Computed values

According to ωB97M-V//ωB97X-D3(BJ), the gas-phase dissociation Pt(CO)3(SMe2) → Pt(CO)3 + Me2S (remark: not checked against measurements) has a bond dissociation energy at 0 K of 0.45 eV.